Calculated properties

Crystal & Space group & Case & Method & Remark & Result \\
\hline
NaFeAlH6 & P312 & - & HISS & - & calculated max. energy gap near EF 4.542 eV; calculated energy separation between the highest filled and lowest empty states 4.542 eV \\
FeCo₃Al₂ & #123 & Ir_Co (8-fold site), 1/12 substitution & PBEsol+DMFT & - & maximum long-time d-shell magnetic moment in the paramagnetic phase 2.530 μ_B; maximum short-time (τ = 0) d-shell moment 2.752 μ_B \\
In3GaP2Sb2 & P3m1 & Sn substituting for In (next to 3 P and 1 Sb), 16.7% Sn & r²SCAN & doubtful & net spin magnetic moment per cell 0.103 μ_B; maximum spin magnetic moment on a single atom 0.033 μ_B \\
SnGeSi₅C & #82 & - & r²SCAN & - & electron effective mass 0.26 mₑ \\
Ca₁₂Sn₃SiO₄ & #123 & - & MACE-MPA-0 (machine-learned potential) & doubtful: the cell and its end members may not have kept one structure & Ca₃SiO–Ca₃SnO mixing energy (Pnma endmembers as reference) 0.335 meV per atom \\
Y₂Ni₂O₇ & #227 & neutral Oᵢ, 44-site supercell & r²SCAN & - & maximum host-atom displacement 0.657 Å \\
ScZn₂ & #189 & W_Sc, 1/9 substitution & r²SCAN & - & length of lattice vector a 7.097 Å; c lattice constant 3.408 Å; mean distance between the dopant and its 11 nearest neighbours 2.796 Å; relative change in mean atomic volume -2.619 % \\
Ti₅Co₆Ni & #71 & - & PET-OMat-S (machine-learned potential) & - & GH 60.93 GPa; modulus of elasticity (Hill average) 163.8 GPa; VRH Poisson's ratio 0.344; speed of sound (longitudinal, polycrystalline) 5.977 km/s; polycrystalline shear wave velocity 2.916 km/s; θD^el 419.3 K \\
MgCd₃Ti₄N₈ & #1 & - & optB88-vdW & - & harmonic average of the effective mass of holes over crystal directions 1.200 mₑ \\
potassium cuprate(III) (KCuO₂) & - & (100)-oriented film, t ≈ 9 Å, outermost K atoms replaced with Cs & HISS & - & calculated electronic band gap 3.48 eV \\
K₃WS₄ & #217 & neutral V_K, 32-site supercell & HISS & - & DOS within ~0.4 eV of EF 0.437 states/eV per atom \\
Ra₂SH₂ & #139 & - & PBEsol & - & B0 38 GPa \\
Y2Au2Si3 & P21/m & neutral Au-on-Si antisite (3-fold site), 28-atom cell & HSEsol & - & DOS within ~0.4 eV of EF 0.224 states/eV per atom \\
YLuInSc₃Pd₆ & #44 & - & PBEsol & - & atomic volume 18.2 A^3/atom \\
Ir₃RhSi₄ & #6 & - & LDA & - & DOS within ~0.4 eV of EF 0.374 states/eV per atom \\
SrPtCuAs₂ & #129 & neutral Asᵢ, relative to the pure elements, supercell of 30 atoms & r2SCAN+SOC & doubtful: it includes the strain energy of another functional's geometry & energy of formation 1.90 eV \\